DFT results

formula & symmetry & system & functional & remark & result \\
\hline
CdSn4Se5 & I4/m & +1.5% biaxial strain in the (001) plane & DFT-r2SCAN & doubtful: the cells may differ in a second way, such as a distortion that only some of them made, so their differences needn't come from the stated change & energy difference ΔE with respect to the unstrained lattice 2.117 meV/atom; half-trace of the in-plane stress tensor (compression negative) 1.526 GPa \\
MoCo3Si4 & R3 & -3% biaxial strain in the (10-10) plane & MACE-MPA-0 (machine-learned potential) & - & energy difference ΔE with respect to the unstrained lattice 26.68 meV/atom; half-trace of the in-plane stress tensor (compression negative) -12.34 GPa \\
ordered Si$_{0.25}$Ge$_{0.75}$ & P3m1 & under biaxial strain of -1.5% in the (0001) plane & Tersoff (force field) & - & energy difference ΔE with respect to the unstrained lattice 6.090 meV/atom; half-trace of the in-plane stress tensor (compression negative) -3.032 GPa \\
NiPt$_{2}$Fe & P4/mmm & under biaxial strain of +1.5% in the (001) plane & PET-OMat-S (machine-learned potential) & - & energy difference ΔE with respect to the unstrained lattice 4.269 meV/atom; half-trace of the in-plane stress tensor (compression negative) 3.219 GPa \\
pyrite-type palladium diselenide & - & under uniaxial strain of +2% in the [010] direction & DFT-PBEsol & - & energy difference ΔE with respect to the unstrained lattice 0.637 meV/atom; stress along the uniaxial loading direction (positive for tension) 0.825 GPa \\
SC16 gallium arsenide & Pa$\bar{3}$ & under biaxial strain of +2.4% in the (001) plane & DFT (LDA) & - & energy difference ΔE with respect to the unstrained lattice 9.926 meV/atom; half-trace of the in-plane stress tensor (compression negative) 3.071 GPa \\
Sn$_{2}$Ga$_{4}$FeSc$_{2}$ & I4/mmm & under biaxial strain of +0.75% in the (001) plane & DFT-r2SCAN & - & energy difference ΔE with respect to the unstrained lattice 1.072 meV/atom; half-trace of the in-plane stress tensor (compression negative) 1.191 GPa \\
NaB$_{6}$C & Amm2 & under biaxial strain of +3% in the (001) plane & MACE-MPA-0 (machine-learned potential) & - & energy difference ΔE with respect to the unstrained lattice 17.96 meV/atom; half-trace of the in-plane stress tensor (compression negative) 11.48 GPa \\
Zn$_{2}$CdSeTe$_{2}$ & P3m1 & ε = +1.5% along [11$\bar{2}$0], all other strain components zero & DFT-r2SCAN & - & energy difference ΔE with respect to the unstrained lattice 1.259 meV/atom; stress along the uniaxial loading direction (positive for tension) 1.103 GPa \\
Zn$_{4}$HgS$_{2}$Te$_{3}$ & R3m & under biaxial strain of +0.5% in the (0001) plane & PET-OMAD-S (machine-learned potential) & - & energy difference ΔE with respect to the unstrained lattice 0.337 meV/atom; half-trace of the in-plane stress tensor (compression negative) 0.439 GPa \\
chalcopyrite CuInSe2 & I-42d & +5.4% shear strain between [001] and [100] & PET-OMAD-S (machine-learned potential) & - & energy difference ΔE with respect to the unstrained lattice 6.657 meV/atom; shear stress 1.627 GPa \\
NiMn$_{4}$Ta$_{5}$ & P4/mmm & under biaxial strain of +1% in the (001) plane & MACE-MPA-0 (machine-learned potential) & - & energy difference ΔE with respect to the unstrained lattice 3.209 meV/atom; half-trace of the in-plane stress tensor (compression negative) 3.572 GPa \\
Ni$_{5}$Ir & P$\bar{6}$2m & under biaxial strain of +1.5% in the (0001) plane & MACE-MPA-0 (machine-learned potential) & - & energy difference ΔE with respect to the unstrained lattice 7.013 meV/atom; half-trace of the in-plane stress tensor (compression negative) 6.219 GPa \\
hexagonal sodium carbonate & - & under biaxial strain of -1% in the (0001) plane & PET-OMat-S (machine-learned potential) & - & energy difference ΔE with respect to the unstrained lattice 1.006 meV/atom; half-trace of the in-plane stress tensor (compression negative) -1.282 GPa \\
Pt$_{3}$Ta & Pm$\bar{3}$m & under biaxial strain of -1% in the (110) plane & SevenNet-0 (machine-learned potential) & - & energy difference ΔE with respect to the unstrained lattice 2.860 meV/atom; half-trace of the in-plane stress tensor (compression negative) -2.838 GPa \\
ZrSnS4 & P-4m2 & -3% uniaxial strain along [001], other dimensions held & DFT-r2SCAN & - & energy difference ΔE with respect to the unstrained lattice 4.878 meV/atom; stress along the uniaxial loading direction (positive for tension) -2.123 GPa \\